DFT results

Task: estimate the optB86b-vdW result for a parallel bilayer of BN sliding from Ab Bc to Ab Ca stacking (under a vertical pressure of 1 GPa, sites lettered from the bottom, anions in capitals) (remark: not checked against measurements; this method probably binds layers somewhat too strongly).
Answer: sliding barrier 5.70 meV per unit cell and sliding barrier per area 1.045 meV/Å²

Task: estimate the rev-vdW-DF2 result for an antiparallel HfS₂ bilayer undergoing an interlayer translation from the AbC AcB to the AbC BaC registry (at 8 GPa vertical pressure, sites listed from the bottom up, capitals for anions) (remark: not checked against measurements; this method probably binds layers somewhat too strongly).
Answer: sliding barrier 54.37 meV per unit cell and sliding barrier per area 4.798 meV/Å²